Calculated properties

1. PdGa [P213]: r2SCAN shear modulus μ 57 GPa, Young's modulus of elasticity 150 GPa
2. Nd3Se4 [I-43d], (110) surface: r2SCAN+rVV10 specific surface energy 0.9 J/m2
3. Lu2Fe2P2N [C2/m]: r2SCAN shear modulus μ 62 GPa, Young's modulus of elasticity 158 GPa
4. monoclinic RbAg$_{3}$Te$_{2}$ [C2/m]: the study of doping limits (r2SCAN+rVV10, against HSE06's band edges) n-type dopability limit below the conduction-band minimum (CBM) 0.22 eV, p-type Fermi level limit above E$_{v}$ -0.39 eV
5. BaNi3As2 [C2/m], (40-1) surface, no spin: r2SCAN vacuum work function 3.9 eV
6. Tc2FeGe5 [P-4n2]: r2SCAN net magnetization 0.0 μB/atom
7. Cu2InAlSeS3 [P1]: HSE06 valence band complexity factor N$_{v}$*K* from HSE06 2.0, m$_{h}$* in the lightest direction (HSE06) 0.46 m0, largest principal hole effective mass (HSE06) 2.27 m0, smallest HSE06-calculated vertical energy distance from the hole band to the next band near the VB edge 0.02 eV, assured p-type complexity factor at the HSE06 level 2.0, assured m*$_{DOS}$,h (HSE06) 1.42 m0
8. tetragonal CrCo$_{4}$ [I4/m]: r2SCAN site magnetic moment (max.) 2.42 Bohr magnetons, μ$_{0M}$ 0.92 T, abs((N_↑ − N_↓)/(N_↑ + N_↓)) at E$_{F}$ 60 % [observed: CrCo4 (phase not stated): saturation magnetisation = 0.5 T (film, approximate value)]
9. Mo3Mn3B8 [Pmm2], elements: metals: r2SCAN formation energy of the most stable exchange antisite pair -0.55 eV
10. orthorhombic Rb$_{2}$AgVTe$_{4}$ [Fddd]: r2SCAN net magnetization 0.0 μB/atom
11. Sc3ReSi3 [P21/c]: r2SCAN bulk modulus K 128 GPa
12. trigonal SrZn$_{2}$As$_{2}$ [P-3m1]: r2SCAN+rVV10 splitting between the lowest and next conduction bands at the conduction band minimum 0.60 eV, minimum VB1–VB2 splitting over states near the VBM 0.00 eV, smallest principal effective mass of holes 0.27 m0, effective hole mass m$_{h}$* along the direction of largest mass 0.61 m0, splitting between the spin-up and spin-down valence band maxima 0.00 eV, vertical energy spacing from the valence band edge to the next band below 0.00 eV
13. (110) B2 NiGa surface [Pm-3m]: r2SCAN ΔE_H$_{2}$O* (r2SCAN) -0.22 eV, ΔE_NH$_{3}$* (r2SCAN) -0.47 eV, E$_{ads}$(H$_{2}$O) − E$_{ads}$(NH$_{3}$) (r2SCAN) 0.25 eV
14. GdPdIn [Pnma], (111) surface: r2SCAN specific surface energy 1.1 J/m2
15. (11-20) hexagonal MnCuGa surface [P6$_{3}$/mmc]: r2SCAN specific surface energy 1.5 J/m2
16. hexagonal CaGaGe [P6$_{3}$/mmc]: r2SCAN ρ 4.56 g/cc, formation energy with respect to competing phases -23 meV atom⁻¹, cohesive energy of the solid 3.56 eV/atom, electronic density of states at the Fermi level N(E$_{F}$) 0.24 per eV per atom
17. (001) scheelite-type BaWO$_{4}$ surface [I4$_{1}$/a]: band alignment in G0W0 (on r2SCAN's bands) G0W0 electron affinity 1.33 eV, G₀W₀ band-edge margin for HER at pH 7 2.69 eV, O₂/H₂O redox energy at pH 7 relative to the G0W0 quasiparticle VBM 3.38 eV, min(HER margin, OER margin) at pH = 7 (G0W0, lowest-energy facet) 2.69 eV
18. orthorhombic Lu$_{3}$TaO$_{7}$ [C222$_{1}$], Cl atom occupying an O lattice site ($\mathrm{Cl_{O}}$): the study of a defect in HSE06 (with r2SCAN's lattice and size correction) HSE06 donor ionization energy 1.27 eV, E$_{A}$ − E$_{VBM}$ of the defect (HSE06) 3.85 eV, distance of the deepest charge transition level from the closer band edge, calculated with HSE06 1.27 eV
19. monoclinic Ag$_{2}$CdSnSe$_{2}$S$_{2}$ [C2], Ni interstitial ($\mathrm{Ni_{i}}$): the study of a defect (r2SCAN+rVV10, against HSE06's band edges) E$_{f}$(defect) at E$_{F}$ = (E$_{V}$ + E$_{C}$)/2 for the most favorable chemical potentials 1.93 eV, midgap interstitial formation energy E$_{form}$ relative to the elemental phase 0.90 eV
20. (310) monoclinic Ta$_{5}$Co surface [C2/m]: r2SCAN vacuum work function 4.7 eV
21. tetragonal CuMg$_{2}$AlSe$_{4}$ [I-4]: r2SCAN bulk modulus K 59 GPa
22. Zr4O5N2 [I4cm]: HSE06 theoretical smallest direct band-gap energy E$_{g}$,dir 3.75 eV, theoretical band gap including spin-orbit coupling 3.60 eV
23. (100) tetragonal Mg$_{3}$Ag$_{7}$In$_{2}$ surface [I4/mmm]: r2SCAN vacuum work function 4.3 eV
24. Cd4Te2SeS [I-42m]: a fit to the RPA's screening (on r2SCAN's bands) screening wavenumber 1.16 Å⁻¹